At the DFT (r2SCAN) level, a Va_{Ga} (q = 0) center in Ga2InScN4 [No. 12] (32-atom cell, from the pure elements) shows a formation energy E_f of 5.64 eV.
According to DFT (PBEsol), a Va_{Fe} (q = 0) center (12-fold site) in Fe9Ti2Y [No. 166] (36-atom cell, from the pure elements) (remark: doubtful: it relaxed to a cell whose proportions differ from the given one's by over 8%) has a formation energy E_f of 1.38 eV.
According to PET-OMAD-S (machine-learned potential), a Ga_{Al} (q = 0) center in Al2GaY8 [No. 2] (33-atom cell, from the pure elements) has a formation energy E_f of -0.56 eV.
At the DFT (r2SCAN) level, a neutral Cu interstitial in YScIn2N4 [C2/m] (32-atom cell, from the pure elements) shows a formation energy E_f of 4.83 eV.